First-principles data

Within r²SCAN, Y4ScSe5 in I4/m is found to have a shear modulus of elasticity of 37.4 GPa, a Young's modulus (Y) of 97.6 GPa, a transverse contraction ratio of 0.31, a mass density of 5.69 g/cm3, a B of 84.4 GPa and a universal anisotropy factor A$_{U}$ of 3.6.
Bi$_{4}$Ba$_{3}$ in Cmcm, No. 63 was studied in r2SCAN+rVV10, where its shear modulus of elasticity equals 17.0 GPa, its Young's modulus (Y) equals 43.6 GPa, its transverse contraction ratio equals 0.29, its mass density equals 7.54 g/cm3, its B equals 34.0 GPa and its universal anisotropy factor A$_{U}$ equals 0.14.
Within r²SCAN, ScMgRh4In2 in P4/mmm is found to have a shear modulus of elasticity of 79.0 GPa, a Young's modulus (Y) of 203 GPa, a transverse contraction ratio of 0.29, a mass density of 9.25 g/cm3, a B of 159 GPa and a universal anisotropy factor A$_{U}$ of 0.10.
Within r²SCAN, La2CuSn4 in Amm2 is found to have a shear modulus of elasticity of 37.6 GPa, a Young's modulus (Y) of 94.2 GPa, a transverse contraction ratio of 0.25, a mass density of 7.20 g/cm3, a B of 62.9 GPa and a universal anisotropy factor A$_{U}$ of 0.38.
Within r²SCAN, Li4As2O7 in P-1 is found to have a shear modulus of elasticity of 29.5 GPa, a Young's modulus (Y) of 74.6 GPa, a transverse contraction ratio of 0.26, a mass density of 3.19 g/cm3, a B of 51.5 GPa and a universal anisotropy factor A$_{U}$ of 0.53.
Within r²SCAN, Au$_{2}$RhMg$_{4}$ in R$\bar{3}$m, No. 166 is found to have a shear modulus of elasticity of 35.7 GPa, a Young's modulus (Y) of 93.8 GPa, a transverse contraction ratio of 0.31, a mass density of 7.73 g/cm3, a B of 83.6 GPa and a universal anisotropy factor A$_{U}$ of 0.05.
LaMo3(BO3)4 in R32 was studied in r2SCAN+U, where its shear modulus of elasticity equals 44.3 GPa, its Young's modulus (Y) equals 122 GPa, its transverse contraction ratio equals 0.38, its mass density equals 4.86 g/cm3, its B equals 156 GPa and its universal anisotropy factor A$_{U}$ equals 4.5.
Cu$_{2}$Ca$_{3}$Ge$_{2}$P$_{4}$ in P$\bar{3}$m1, No. 164 was studied in r2SCAN+rVV10, where its shear modulus of elasticity equals 20.5 GPa, its Young's modulus (Y) equals 55.0 GPa, its transverse contraction ratio equals 0.34, its mass density equals 3.84 g/cm3, its B equals 53.0 GPa and its universal anisotropy factor A$_{U}$ equals 8.6.
Within r2SCAN+U, MoSn$_{2}$Ba$_{3}$O$_{9}$ in C2/m, No. 12 is found to have a shear modulus of elasticity of 96.6 GPa, a Young's modulus (Y) of 242 GPa, a transverse contraction ratio of 0.25, a mass density of 7.04 g/cm3, a B of 163 GPa and a universal anisotropy factor A$_{U}$ of 0.06.
Au$_{3}$Pd$_{2}$Sr in P6/mmm, No. 191 was studied in r²SCAN, where its shear modulus of elasticity equals 44.2 GPa, its Young's modulus (Y) equals 117 GPa, its transverse contraction ratio equals 0.33, its mass density equals 12.3 g/cm3, its B equals 113 GPa and its universal anisotropy factor A$_{U}$ equals 0.11.
Ca3Fe2O6 in I4/mmm was studied in r2SCAN+U, where its shear modulus of elasticity equals 55.5 GPa, its Young's modulus (Y) equals 146 GPa, its transverse contraction ratio equals 0.32, its mass density equals 3.97 g/cm3, its B equals 133 GPa and its universal anisotropy factor A$_{U}$ equals 1.8.
La3Co2Ge7 in Cmmm was studied in r²SCAN, where its shear modulus of elasticity equals 52.6 GPa, its Young's modulus (Y) equals 132 GPa, its transverse contraction ratio equals 0.26, its mass density equals 7.21 g/cm3, its B equals 89.8 GPa and its universal anisotropy factor A$_{U}$ equals 0.12.
Within r²SCAN, PtErAs in P6$_{3}$/mmc, No. 194 is found to have a shear modulus of elasticity of 48.4 GPa, a Young's modulus (Y) of 129 GPa, a transverse contraction ratio of 0.33, a mass density of 12.3 g/cm3, a B of 119 GPa and a universal anisotropy factor A$_{U}$ of 0.44.
Sn$_{4}$AsTeSe$_{2}$ in P2/m, No. 10 was studied in r2SCAN+rVV10, where its shear modulus of elasticity equals 27.1 GPa, its Young's modulus (Y) equals 70.1 GPa, its transverse contraction ratio equals 0.30, its mass density equals 6.44 g/cm3, its B equals 57.4 GPa and its universal anisotropy factor A$_{U}$ equals 1.9.
Co$_{2}$NiSiO$_{4}$ in Cm, No. 8 was studied in r2SCAN+U, where its shear modulus of elasticity equals 33.4 GPa, its Young's modulus (Y) equals 92.2 GPa, its transverse contraction ratio equals 0.38, its mass density equals 4.94 g/cm3, its B equals 119 GPa and its universal anisotropy factor A$_{U}$ equals 3.8.
Within r2SCAN+rVV10, SrSbS2F in P-1 is found to have a shear modulus of elasticity of 18.3 GPa, a Young's modulus (Y) of 46.2 GPa, a transverse contraction ratio of 0.26, a mass density of 4.32 g/cm3, a B of 30.1 GPa and a universal anisotropy factor A$_{U}$ of 1.4.
Within r²SCAN, Ga$_{4}$Pd$_{6}$Ba in P$\bar{6}$m2, No. 187 is found to have a shear modulus of elasticity of 39.1 GPa, a Young's modulus (Y) of 106 GPa, a transverse contraction ratio of 0.35, a mass density of 9.27 g/cm3, a B of 121 GPa and a universal anisotropy factor A$_{U}$ of 0.02.
Within r²SCAN, Co$_{2}$Pr$_{5}$B$_{6}$ in R$\bar{3}$m, No. 166 is found to have a shear modulus of elasticity of 62.6 GPa, a Young's modulus (Y) of 152 GPa, a transverse contraction ratio of 0.21, a mass density of 6.79 g/cm3, a B of 83.7 GPa and a universal anisotropy factor A$_{U}$ of 0.69.
Within r²SCAN, B2 AgSc is found to have a shear modulus of elasticity of 33.8 GPa, a Young's modulus (Y) of 90.1 GPa, a transverse contraction ratio of 0.33, a mass density of 6.37 g/cm3, a B of 89.3 GPa and a universal anisotropy factor A$_{U}$ of 0.95.
Sn$_{2}$Sc$_{2}$Y$_{2}$N in I4/mmm, No. 139 was studied in r²SCAN, where its shear modulus of elasticity equals 54.2 GPa, its Young's modulus (Y) equals 135 GPa, its transverse contraction ratio equals 0.24, its mass density equals 5.53 g/cm3, its B equals 86.2 GPa and its universal anisotropy factor A$_{U}$ equals 0.55.
Al$_{5}$Pd$_{3}$Y$_{2}$ in Ibam, No. 72 was studied in r²SCAN, where its shear modulus of elasticity equals 42.4 GPa, its Young's modulus (Y) equals 113 GPa, its transverse contraction ratio equals 0.33, its mass density equals 5.70 g/cm3, its B equals 108 GPa and its universal anisotropy factor A$_{U}$ equals 0.17.
Within r²SCAN, Sc4ZrPd in P4/mmm is found to have a shear modulus of elasticity of 34.6 GPa, a Young's modulus (Y) of 89.5 GPa, a transverse contraction ratio of 0.29, a mass density of 4.72 g/cm3, a B of 71.7 GPa and a universal anisotropy factor A$_{U}$ of 0.52.
Within r2SCAN+rVV10, In$_{5}$CaS$_{8}$ in F$\bar{4}$3m, No. 216 is found to have a shear modulus of elasticity of 9.6 GPa, a Young's modulus (Y) of 27.5 GPa, a transverse contraction ratio of 0.43, a mass density of 4.26 g/cm3, a B of 62.9 GPa and a universal anisotropy factor A$_{U}$ of 3.5.
Ni2TaGa in P63/mmc was studied in r²SCAN, where its shear modulus of elasticity equals 97.3 GPa, its Young's modulus (Y) equals 253 GPa, its transverse contraction ratio equals 0.30, its mass density equals 11.5 g/cm3, its B equals 213 GPa and its universal anisotropy factor A$_{U}$ equals 0.12.